Computed values

* Hg3Mg6Se4S2Te3 in Cm: B3PW91 (remark: doubtful: it includes the strain energy of another functional's geometry) energy relative to the composition-weighted average of HgMg<sub>2</sub>Se<sub>2</sub>Te and HgMg<sub>2</sub>S<sub>2</sub>Te in their P3m1 forms 0.134 meV per atom